RPBE ΔSCF on r²SCAN+rVV10 geometries gives an O atom (bonded to 3 W of the surface) of the adsorbed product of the step OH* → O* + H* (earlier: OH is adsorbed alone) on clean (110) surface of tungsten (surface concentration Γ = 0.88 nm⁻²) (remark: not checked against measurements; the product may have lower forms) a XPS chemical shift of O 1s vs. O bonded to 2 H in H2O(g) (adsorbate-free surface work function added) of -4.65 eV.

PBEsol ΔSCF on r²SCAN+rVV10 geometries predicts that a C atom (bonded to 3 H and C; one of 6 alike) of intact adsorbed 2,2,6,6-tetramethyl-3,5-heptanedione (enol) on (0001) face of ruthenium with 25% of its hcp hollows filled by oxygen in a 2×2 superstructure (surface concentration Γ = 0.57 nm⁻²) (remark: not checked against measurements) has a core-level C 1s binding-energy shift (relative to C bonded to 3 H and C in gaseous Hthd, a mean over 6 such atoms, after adding the adsorbate-free surface's work function) of -0.33 eV.

binary-encounter-Bethe (BEB) theory on G0W0 levels//ωB97X-D3(BJ) predicts that gaseous MnBr(CO)4 (name: bromotetracarbonylmanganese) (remark: not checked against measurements) has an electron-impact total ionization cross section (TICS) at 10 eV of 0.234 Å², an electron-impact total ionization cross section (TICS) at 12 eV of 1.18 Å², an electron-impact total ionization cross section (TICS) at 15 eV of 2.71 Å², an electron-impact total ionization cross section (TICS) at 20 eV of 5.98 Å², an electron-impact total ionization cross section (TICS) at 30 eV of 11.9 Å² and an electron-impact total ionization cross section (TICS) at 50 eV of 17.4 Å².

r²SCAN ΔSCF on r²SCAN+rVV10 geometries predicts that a surface O atom (bonded to H and 2 Zr, and to Al of the adsorbate; level with the adsorbate-free surface's top heavy atom) beside the adsorbed product of the step O-H* + AlMe2(OiPr) → O-AlMe(OiPr)* + CH4 on hydroxylated monoclinic ZrO2(001), with 7.5 bridging OH per nm² (coverage 0.93 per nm²) (remark: its lab check passed, but had no case like this; the product may have lower forms) has an O 1s BE (vs. E_vac of the adsorbate-free surface, one-point calibration to experiment) of 536.89 eV, an O 1s core-level shift with respect to the substrate line of 1.87 eV, an O 1s initial-state shift vs. the substrate line of 0.65 eV and a relaxation contribution to the O 1s chemical shift with respect to the substrate peak of 1.22 eV.

r²SCAN+rVV10 predicts that a gain peak (mostly the O-H stretch of OH bonded to two Hf) in the infrared difference spectrum (after less before, reacting groups only, field normal to the surface, 20 cm-1 line width) of the step O-H* + MoO2Cl2 → O-MoO2Cl* + HCl on a-HfO2 terminated by OH at an areal density of 6.7 nm⁻² (cell area 1.2 nm²) (remark: not checked against measurements; one small patch, and a learned potential made the glass; the product may have lower forms) has an increase in infrared intensity per cell (equivalent single line of the same height) of 5.0 km/mol.

transition-state theory on r²SCAN+rVV10 with PBEsol's prefactor gives a single Au adatom at a close-packed step of Rh(100) (remark: this method missed its lab check on barriers; the program warned about an electronic state; the slab's magnetism may be an artefact) a hop frequency per pathway for crossing the descending step at 25 °C of 0.072 s⁻¹, a hop frequency per pathway for crossing the descending step at 100 °C of 37 s⁻¹, a hop frequency per pathway for crossing the descending step at 250 °C of 44000 s⁻¹ and a hop frequency per pathway for crossing the descending step at 400 °C of 2.3e+06 s⁻¹.

r²SCAN+rVV10 predicts that an F atom (in F5W; bonded to W; F-W 1.89 Å; one of 4 alike) of the adsorbed product of the step WF6 → WF5* + F* on clean GaAs(110) (surface concentration Γ = 0.74 nm⁻²) (remark: the product may have lower forms) has a height h above the top non-H atom of the adsorbate-free slab of 1.0 Å.

PBE0-D3(BJ)//ωB97X-D3(BJ) predicts that the gas-phase ligand exchange Sc(N(CH3)2)3 + AlCl3 → Sc(N(CH3)2)2Cl + Al(N(CH3)2)Cl2 (remark: not checked against measurements) has a ΔH_rxn at 298 K of -77.6 kJ/mol.

HISS + one-dimensional multiphonon theory with HSE06 coupling predicts that a N-on-B antisite defect in cubic BN (M_tot = 1 μ_B at q = -1, M_tot = 0 μ_B at q = -2, metastable state at q = -2) (remark: depends on where the coupling is taken; such values missed their lab check badly, and real capture can be far faster) has a direct multiphonon electron capture cross-section at 300 K, charge state -1 of 4.7e-19 cm².

DD-PBE0 on HSE06 geometries predicts that a Zn–H defect pair (Zn_Al–H_i) in wurtzite AlN (charge -1, spin 1/2, about Cs symmetry, nucleus: Al with 4 N at 1.84 to 1.91 Å, 3.9 Å from the atom with the most spin, mean of 2 alike) (remark: this charge is never the stable one; the isotropic part lacks core polarization) has an isotropic ²⁷Al HFCC of 38.5 MHz and a ²⁷Al anisotropic hyperfine constant b (A∥ = a + 2b) of 3.51 MHz.

RPBE//r²SCAN+rVV10 gives the etch step (*NH)SiF2(CH3) + HF(g) + H2O(g) → *NH2 + H2O(g) + SiF3(CH3)(g) (HF breaking the last Si-N back bond, with H2O as the proton's relay) on α-cristobalite SiO2(101) with 4.9 single silanols per nm² (1.63 nm² cell) (remark: not checked against measurements) a co-adsorption energy of the two reactant molecules (negative if bound) of -0.76 eV, an overall reaction energy (isolated reactants to isolated products) of -0.85 eV, an E(separated products) − E(separated reactants) at the best site found of -0.89 eV, a reaction energy ΔE_r (free reactants to adsorbed products, desorption excluded) of -0.91 eV and a desorption energy E_des of both gas-phase products of 0.06 eV.

PBEsol on HSE06 geometries gives Si on C's site (charge +1; spin moment 1 μB; 0.3 Å into the amorphous SiO2 from the interface; nearest its centre are Si at 0.0 Å, O at 1.6 Å and Si at 2.2 Å) in a stack of 4H-SiC(1-100)/SiO2 interface structure (remark: atoms' shifts narrowly missed their lab check; one small model of the interface) a defect-induced C 1s core-level binding energy shift (initial-state approximation, single atom at 3.4 Å from the defect centre, higher-valued of 2 groups there) of 0.64 eV and a defect-induced C 1s BE shift in the initial-state approximation (one atom, 3.6 Å from the defect center) of 0.70 eV.

r²SCAN on a learned potential's geometries gives an excess oxygen atom in a-Ni50Ta50 (averaged over cells) (remark: a learned potential made the glass; too high, as those sites weren't relaxed in DFT) a median energy of the non-lowest sites above the most stable of 1.84 eV.

r2SCAN predicts that an Rh atom inserted into amorphous TiO2 (charge state q = +3, lowest-energy site per supercell, averaged over supercells) (remark: this method missed its lab check; a learned potential made the glass) has a d_NN of Rh of 1.97 Å.

optB88-vdW//rev-vdW-DF2 gives bond scission in adsorbed CH3C(CH2)NCHCH yielding CH2C(CH2)NCHCH* + H* on the Ni/Si termination of NiSi(010) (Miller indices for b < a < c) (remark: not checked against measurements) a ΔE of reaction with adsorbates at infinite separation of -0.07 eV.

ωB97M-V//ωB97X-D3(BJ) predicts that the gas-phase dissociative electron attachment e⁻ + WCl5(NHtBu) → WCl4(NHtBu)⁻ + Cl (remark: not checked against measurements; far from the other functionals) has a thermodynamic threshold (T = 0 K) of -1.34 eV.

r²SCAN+rVV10 predicts that a surface Co atom (bonded to 9 Co, and to Se of the adsorbate; 0.1 Å above the adsorbate-free surface's top heavy atom; one of 3 alike) beside reacted H2Se (split into Se (on Co) and 2 × H (on Co)) on clean (0001) surface of cobalt (surface concentration Γ = 1.19 nm⁻²) (remark: other products may be lower) has a shortest Co–Co bond length of 2.42 Å, a d_max(Co–Co) of 2.53 Å and a Co–Se(ads) bond length of 2.32 Å.

G0W0@ωB97X-D3(BJ)//ωB97X-D3(BJ) predicts that gaseous WCp(CO)(NO) (name: carbonyl(cyclopentadienyl)(nitrosyl)tungsten) (remark: not checked against measurements; a ground state's spin is unsure) has an E_B of occupied level 1 (numbered from the HOMO, degenerate levels grouped) of 7.1 eV, an E_B of occupied level 2 (numbered from the HOMO, degenerate levels grouped) of 7.8 eV, an E_B of occupied level 3 (numbered from the HOMO, degenerate levels grouped) of 8.0 eV, an E_B of occupied level 4 (numbered from the HOMO, degenerate levels grouped) of 10.0 eV, an E_B of occupied level 5 (numbered from the HOMO, degenerate levels grouped) of 10.3 eV and an E_B of occupied level 6 (numbered from the HOMO, degenerate levels grouped) of 13.7 eV.

r²SCAN+rVV10 predicts that zinc blende AlN with Ca on 8.33% of the cation sites and Sn on 8.33% of the cation sites (stress-free, one quasi-random Al40Ca4Sn4N48 cell) has an effective coordination number of nitrogen of 3.7 and a mean bond distance of N to its bonded neighbours of 1.917 Å.

r²SCAN+rVV10//rev-vdW-DF2 gives TiBr4* → TiBr3* + Br* on Si-terminated C54-TiSi2(111) with preadsorbed CH3 at 8.8 nm⁻² (surface cell area 1.36 nm²) (remark: the same calculation in rev-vdW-DF2 missed its lab check on clean surfaces' barriers; the surface itself rearranges; the layer rearranges into a higher form than its reference, and a lower one may exist; may include a further rebuilding of the surface) a forward barrier E_a,fwd, referenced to the adsorbed reactant of 1.41 eV and a transition-state energy referenced to the vapor-phase reactant of 0.81 eV.

r2SCAN predicts that a F–Si defect pair (F_O–Si_Y) in cubic Y2O3 in Ia-3 (C1-symmetric defect with net charge +2) has an average Si–O bond length over 4 bonds to the defect Si of 1.686 Å, an average F–Y bond length over 3 bonds to the defect F of 2.273 Å and a net μ_spin of 0 Bohr magnetons.

r²SCAN molecular dynamics predicts that the recoil ejection of S from the surface of clean Mo(100) + 7.6 S/nm² (T = 0 K, cell area A = 0.79 nm², outward recoil ⊥ surface, outermost S bound to 5 substrate Mo atoms) (remark: this method missed its lab check on differences between elements' cohesive energies; from the kinematics of one elastic head-on hit from behind, so not a sputtering threshold) has a lowest helium-ion bombardment energy capable of producing the threshold recoil of 14.5 eV, a lowest neon-ion bombardment energy capable of producing the threshold recoil of 6.03 eV, a lowest argon-ion bombardment energy capable of producing the threshold recoil of 5.78 eV, a lowest krypton-ion bombardment energy capable of producing the threshold recoil of 7.14 eV, a lowest xenon-ion bombardment energy capable of producing the threshold recoil of 9.06 eV and an electron beam energy at the knock-on threshold of 77.6 keV.

LAK with a full core hole on r²SCAN geometries gives an O atom (neighbours Zn at 1.88 Å (which has 3 O), Zn at 1.96 Å (4 O), Zn at 2.00 Å (4 O), Zn at 2.08 Å (4 O)) in a-Ga-Zn-O (cation ratio Ga:Zn = 1:5) (melt-quench model no. 4, without defects, 1 eV smearing, energy calibration from the experimental ZnO peak position) (remark: such values missed their lab check; a learned potential made the glass) a 5th peak energy in O K-XANES (of 5 peaks) of 545.4 eV.

BEEF-vdW on rev-vdW-DF2 geometries gives an ordered monolayer of the carboxylic acid C11H5F17O2 (R-COOH → RCOO* + ½ H2, R = 1H,1H,2H,2H-perfluorodecyl) on clean Ta-terminated θ-TaN(0001) (grafting density 2.69 molecules/nm², 1 per simulation cell) (remark: not checked against measurements) a bare-substrate work function of 5.25 eV.